Calculated properties

At the PBEsol level, C diffusion along the Σ3 (110) twist grain boundary in bcc Mo (remark: the same calculation in r2SCAN missed its lab check) shows an interstitial C migration energy along [1-12] of 1.91 eV and an interstitial C migration energy along [1-1-1] of 2.11 eV.